## Cl-covered Si(001)-2×1, reaction AsH3(g) + Cl* → AsH2* + HCl(g) (exchange with a surface group; the two bonds swap partners) at a surface Ge atom next to Si, 2.36 nm² cell
r2SCAN+rVV10 results
remark: its k-points omit Γ, so the gap may be too wide
highest occupied level of the slab (before the step, relative to vacuum): -6.40 eV
lowest unoccupied level of the slab (before the step, relative to vacuum): -4.56 eV
highest occupied level of the slab (after the step, with any gaseous product gone, relative to vacuum): -6.25 eV
lowest unoccupied level of the slab (after the step, with any gaseous product gone, relative to vacuum): -4.41 eV

## a-SiO₂ slab with 4.1 surface OH per nm², full inhibitor layer of 1,3-diisopropylimidazol-2-ylidene (bound by IiPr + H* → C9H17N2*), 1.45 nm² cell, 0.7 molecules per nm²
r2SCAN+rVV10 results
remark: one more molecule would fit; one patch of a glass that a learned potential made; the slab has a lower form
highest occupied level of the slab (relative to vacuum): -6.34 eV
lowest unoccupied level of the slab (relative to vacuum): -1.49 eV